First-principles data

Calculations on a single P adatom on Rh(111) with DFT (PBEsol) yield a distance to the nearest Rh atom (at the easiest hop's saddle) of 2.18 Å, a height above the clean surface's outermost atom (at the easiest hop's saddle) of 1.66 Å, a Bader charge (at the easiest hop's saddle) of 0.17 e and a magnitude of its Hirshfeld spin moment (at the easiest hop's saddle) of 0.00 μB.